DFT results

According to r²SCAN+rVV10, the (001) surface of Ti3Sn (Cmcm) (4.7 Å film) has a density of electronic states g(E) within roughly 0.2 eV on either side of the Fermi level of 1.774 states/eV per atom.

At the DFT (PBE) level, AgAl2Cu(110) (P4mm) (slab thickness = 7.9 Å) shows a density of electronic states g(E) within roughly 0.2 eV on either side of the Fermi level of 0.382 states/eV per atom.

According to DFT (PBEsol), a (10-10)-cut slab of CuScSi (roughly 11 angstroms thick, using the ordered phase's crystallographic axes, outermost scandium atoms replaced by cadmium) has a density of electronic states g(E) within roughly 0.2 eV on either side of the Fermi level of 0.509 states/eV per atom.

According to DFT (r2SCAN), bcc Cr(111) (slab thickness = 7.3 Å) has a density of electronic states g(E) within roughly 0.2 eV on either side of the Fermi level of 0.853 states/eV per atom.

According to AM05, the (110) surface of δ-TiH2 (Fm-3m) (10.8 Å film) has a density of electronic states g(E) within roughly 0.2 eV on either side of the Fermi level of 0.533 states/eV per atom.

At the PBE+D3(BJ) level, a sheet of AlSb (R-3m) (3 layers) shows a density of electronic states g(E) within roughly 0.2 eV on either side of the Fermi level of 0.433 states/eV per atom.

According to DFT (LDA), a 2D sheet of S2V (P-3m1) (number of layers: 1) has a density of electronic states g(E) within roughly 0.2 eV on either side of the Fermi level of 0.785 states/eV per atom.

At the DFT (r2SCAN) level, CoNiSi2(010) (Pmn2_1) (slab thickness = 10.3 Å) shows a density of electronic states g(E) within roughly 0.2 eV on either side of the Fermi level of 0.640 states/eV per atom.

According to r²SCAN+rVV10, the (001) surface of CrB-type SrSi (Cmcm) (12.2 Å film) (remark: doubtful) has a density of electronic states g(E) within roughly 0.2 eV on either side of the Fermi level of 0.195 states/eV per atom.

According to DFT (PBE), N3NbTi2(001) (I4/mmm) (slab thickness = 19.2 Å) has a density of electronic states g(E) within roughly 0.2 eV on either side of the Fermi level of 0.436 states/eV per atom.

At the DFT (PBE) level, MoOs(11-20) (P-6m2) (slab thickness = 9.6 Å) shows a density of electronic states g(E) within roughly 0.2 eV on either side of the Fermi level of 0.790 states/eV per atom.

At the DFT (LDA) level, the (001) surface of C54 TiSi2 (Fddd) (8.5 Å film) shows a density of electronic states g(E) within roughly 0.2 eV on either side of the Fermi level of 0.750 states/eV per atom.

According to DFT (LDA), a (100)-cut slab of In (approx. thickness 8 Å, Ag instead of the outermost In) (remark: doubtful) has a density of electronic states g(E) within roughly 0.2 eV on either side of the Fermi level of 0.498 states/eV per atom.

According to r²SCAN+rVV10, TiW(010) (Cmmm) (slab thickness = 11.3 Å) has a density of electronic states g(E) within roughly 0.2 eV on either side of the Fermi level of 1.319 states/eV per atom.

According to DFT (LDA), Ag2Mg(001) (Immm) (slab thickness = 17.7 Å) has a density of electronic states g(E) within roughly 0.2 eV on either side of the Fermi level of 0.306 states/eV per atom.

At the DFT (PBE) level, TaNbW3 (I4mm) shows a density of electronic states g(E) within roughly 0.2 eV on either side of the Fermi level of 0.509 states/eV per atom.